Calculated properties

transition-state theory on r2SCAN+rVV10 gives one He atom in normal-density amorphous SiO<sub>2</sub> generated by bond switching (diffusion bottleneck of a single cell, in an Si11O11 ring, centered 2.53 Å from the closest atom of the guest-free glass, closest contact d(He–O) = 2.57 Å) (remark: this method missed its lab check on average over such films; the glass is a bond-switching model; uncertain by an order of magnitude or more; this model of silica is too open, and so too permeable) a log10 of that cell's dilute-gas permeability in mol/(m s Pa) at 25 °C of -13.4, a log10 of that cell's dilute-gas permeability in mol/(m s Pa) at 200 °C of -13.1, a log10 of that cell's dilute-gas permeability in mol/(m s Pa) at 400 °C of -12.9 and a log10 of that cell's dilute-gas permeability in mol/(m s Pa) at 900 °C of -12.7.
ωB97M-V//r2SCAN+rVV10 predicts that the reaction N-SiH2Cl* + N2H4 → N-SiH2(NHNH2)* + HCl (co-reactant's ligand exchange; following N-H* + SiH2Cl2 → N-SiH2Cl* + HCl; the grafted Si is bonded to one NH of the surface) on β-Si<sub>3</sub>N<sub>4</sub>(0001) surface with 6.0 NH<sub>2</sub>/nm² and 6.0 NH/nm² (A = 1.50 nm² per surface cell) (remark: r2SCAN+rVV10 missed its lab check on barriers) has a surface reaction barrier from the adsorbed reactant, E<sub>act</sub> of 0.56 eV and a ΔE‡ measured from the infinitely separated reactants of 0.11 eV.
DFT-HSE06 gives an O vacancy with added S near the interface of amorphous Al2O3 on amorphous InGaZnO4 (0.7 Å into the amorphous InGaZnO4 from interface 2) (remark: one site in one model; this method missed its lab check) an isotropic hyperfine coupling constant A<sub>iso</sub> of the 33S nucleus with the most spin density, charge state +1 of 50.4 MHz.
DFT-PBEsol gives the (211) twin boundary in C11b MoSi2 (remark: not checked against measurements) a grain boundary formation energy of 1.576 J/m².
ωB97M-V//ωB97X-D3(BJ) predicts that removal of one neutral oxygen atom from gaseous TaO<sub>2</sub>I⁻ to leave TaOI⁻ (remark: not checked against measurements) has an energy of dissociation at 0 K of 7.76 eV.
r2SCAN+rVV10 predicts that Mo(CO)6 adsorbed on a full inhibitor layer of hexanethiol (bound by HexSH + OH* → C6H13S* + H2O; 4.5 per nm²) on a-Al<sub>2</sub>O<sub>3</sub> (7.2 OH/nm²) (A = 1.11 nm² per cell) (remark: not checked against measurements; one patch of a glass that a learned potential made; the slab has a lower form) has an adsorption energy for molecular (undissociated) adsorption, negative if favourable of -0.45 eV.
HSE06 on r2SCAN+rVV10 geometries gives polar orthorhombic (Pca21) HfO2 with Mg on 3.12% of the cation sites and compensating vacancies on 1.56% of the O sites ((001) film at 0% biaxial strain, one quasi-random Hf31MgO63 cell, lowest unconstrained path found for polarization reversal in 32 formula units) a calculated electronic band gap (at the transition state) of 5.67 eV.
RPBE//rev-vdW-DF2 predicts that H loss from cyclo[CH<sub>2</sub>CH<sub>2</sub>CH<sub>2</sub>CH<sub>2</sub>CH]* to the surface, giving cyclo[CH<sub>2</sub>CH<sub>2</sub>CH<sub>2</sub>CHCH]* + H*, on N/Ti-terminated TiN(100) has a barrier height from the adsorbed reactant to the transition state of 1.07 eV.